Calculated properties

| Formula | Space group | Functional | Calculated lowest direct bandgap [eV] | Calculated electronic band gap Eg with SOC included [eV] |
|---|---|---|---|---|
| K2LiBaBr5 | Cmc21, No. 36 | HSE | 5.46 | 5.36 |